We ran CHGNet 0.3.0 (machine-learned potential) on MgBe2P2 (magnesium beryllium phosphide) (space group P-3m1) and found that its G_H is 17.70 GPa, its isotropic Young's modulus in the Voigt–Reuss–Hill (VRH) scheme is 38.94 GPa, its elastic stiffness constant C11 is 62.57 GPa, its elastic stiffness constant C12 is -11.11 GPa, its elastic stiffness constant C13 is -7.28 GPa and its elastic stiffness constant C33 is 73.20 GPa.